baddeleyite-type hafnium oxide, C_{O}–Sc_{Hf} center, charge 0, spin 1/2, on the O site with 3 Hf at a mean 2.08 Å, about C1 symmetry, nucleus: O with 3 Hf at 2.04 to 2.11 Å, 2.73 Å from the atom with the most spin
functional: r2SCAN on HSE06 geometries
remark: in a test radical the isotropic part was over 25% off the all-electron value
¹⁷O Fermi contact term: -14.7 MHz
uniaxial hyperfine constant b of the oxygen-17 nucleus (A∥ = a + 2b): -6.54 MHz

corundum (alumina), C_{Al}–Zn_{Al} center, charge +2, spin 1, about C1 symmetry, nucleus: O with 4 Al at 1.88 to 2.05 Å, 4.48 Å from the atom with the most spin
functional: r2SCAN on HSE06 geometries
remark: in a test radical the isotropic part was over 25% off the all-electron value
¹⁷O Fermi contact term: -17.3 MHz
uniaxial hyperfine constant b of the oxygen-17 nucleus (A∥ = a + 2b): -16.7 MHz

baddeleyite (zirconia), Cl_{O}–Y_{Zr} center, charge -1, spin 1/2, on the O site with 3 Zr at a mean 2.09 Å, about C1 symmetry, nucleus: O with 4 Zr at 2.12 to 2.34 Å, 2.12 Å from the atom with the most spin
functional: PBEsol on HSE06 geometries
¹⁷O Fermi contact term: 2.63 MHz
uniaxial hyperfine constant b of the oxygen-17 nucleus (A∥ = a + 2b): -5.45 MHz
eQV_zz/h at the ¹⁷O nucleus: 0.02 MHz
net spin within the atom's Voronoi cell: 0.064 electrons

HfZrO4 (HZO) [Pc, no. 7], La_{Hf}–Ta_{Hf} center, polar orthorhombic phase, Hf and Zr in alternate (001) planes, charge -1, spin 1/2, about C1 symmetry, nucleus: O with 1 Ta at 2.09 Å, 2 Zr at 2.13 to 2.26 Å and 1 Hf at 2.27 Å, 2.09 Å from the atom with the most spin
functional: r2SCAN on HSE06 geometries
remark: in a test radical the isotropic part was over 25% off the all-electron value
¹⁷O Fermi contact term: -0.24 MHz
uniaxial hyperfine constant b of the oxygen-17 nucleus (A∥ = a + 2b): -2.13 MHz

monoclinic gallium oxide, point defect S_{O}, charge +1, spin 1/2, on the O site with 3 Ga at a mean 1.91 Å, about C1 symmetry, nucleus: O with 4 Ga at 1.89 to 2.12 Å, 2.92 Å from the atom with the most spin
functional: PBEsol on HSE06 geometries
remark: this charge is never the stable one
¹⁷O Fermi contact term: -10.4 MHz
uniaxial hyperfine constant b of the oxygen-17 nucleus (A∥ = a + 2b): -5.23 MHz
eQV_zz/h at the ¹⁷O nucleus: -2.10 MHz
net spin within the atom's Voronoi cell: 0.032 electrons

α-quartz silica [P3_221, no. 154], point defect Be_{Si}, charge -1, spin 1/2, about C1 symmetry, nucleus: O with 2 Si at 1.61 to 1.62 Å, 2.66 Å from the atom with the most spin
functional: PBEsol on HSE06 geometries
¹⁷O Fermi contact term: -8.52 MHz
uniaxial hyperfine constant b of the oxygen-17 nucleus (A∥ = a + 2b): -2.57 MHz
eQV_zz/h at the ¹⁷O nucleus: -5.22 MHz
net spin within the atom's Voronoi cell: 0.016 electrons